According to rev-vdW-DF2, Bi substituting for W in WMoTe4 (P-6m2) (1 in 4) has a cell length a of 3.570 Å, a lattice parameter c of 14.68 Å, an avg. dopant–NN distance (6 neighbors) of 3.088 Å and a relative change in mean atomic volume of 6.082 %.

According to DFT-LDA, rhombohedral CrMnTe₂(11-20) surface (R3m, no. 160) (thickness t = 8.9 Å) has a DOS near EF (about ±0.2 eV) of 0.953 states/eV per atom, a spin polarization P close to the Fermi level of -17.82 % and a highest spin magnetic moment among all atomic sites of 3.977 Bohr magnetons.

At the r²SCAN level, orthorhombic TiIrO₄ (Cmmm, no. 65) shows a volume per atom of 11 A^3/atom.

According to optB88-vdW, a sheet of monoclinic BiSbSeTe₂ (P2/m, no. 10) (2 monolayers) has an electron band mass of 0.09 mₑ.

According to GGA-PBEsol, the (10-10) surface of MgSn2Br6 (P-31m) (18.5 Å film) has an average nearest-neighbour interatomic distance of 2.726 Å, an extent of the slab's atomic coordinates along the surface normal of 16.21 Å and a shortest interatomic distance d_min of 2.568 Å.

According to HSE, trigonal Al₂NP(11-20) surface (P3m1, no. 156) (thickness t = 5.2 Å) has a computed direct band gap of 2.474 eV.

According to DFT-LDA, orthorhombic RuAuGe₂ (Pmn2₁, no. 31) (remark: doubtful: it includes the strain energy of another functional's geometry) has a ΔHf of -0.1 eV per atom.

According to PBE+D3(BJ), Ge substituting for Ga (site 1 of 2) in GaSe (P-6m2) (2.78% Ge) has a cell length a of 3.783 Å, a lattice parameter c of 15.82 Å, an avg. dopant–NN distance (4 neighbors) of 2.530 Å and a relative change in mean atomic volume of 0.252 %.